* Au3BiO6 (space group Cmmm): r²SCAN volume 14 Å³/atom